DFT results

Task: estimate the hybrid DFT (HSE06) result for Cd4Zn4Se7Te (P3m1).
Answer: calculated widest gap near the Fermi level 0.715 eV and calculated gap between filled and empty levels 0.715 eV

Task: estimate the SevenNet-0+D3(BJ) (machine-learned potential) result for an aluminum substitutional on gallium in V3Ga2C (P4132) (substitution level 1/8).
Answer: substitution energy -0.14 eV

Task: estimate the r2SCAN+SOC result for La2Rh3AuSb4 (P-4m2).
Answer: density of states within about 0.4 eV of the Fermi level 0.464 states/eV per atom

Q: What does DFT (r2SCAN) give for GdAgSi (P-62m)?
A: The transverse speed of sound in a polycrystal is 2.624 km/s and the elastic Debye temperature is 317.2 K.

Q: What does DFT (r2SCAN) give for the (1 0 0) surface of CaZrIr2Al (I-4m2) (6.3 Å thick)?
A: The mean distance to the nearest neighbour is 2.638 Å, the distance between the film's outermost nuclei is 4.283 Å and the shortest distance between two atoms is 2.489 Å.

Task: estimate the hybrid DFT (HSE06) result for a neutral Ga-on-In antisite in In3Ga3WO12 (R3) (38-atom cell).
Answer: calculated widest gap near the Fermi level 3.772 eV and calculated gap between filled and empty levels 3.772 eV

Q: What does r2SCAN+D3(BJ) give for HfZrIr4 (F-43m)?
A: The volume is 16.5 Å³ per atom.

Q: What does hybrid DFT (HSE06) give for an iron substitutional on ruthenium in BaNiRuGe2 (I-4m2) (substitution level 1/5)?
A: The substitution energy is 2.21 eV.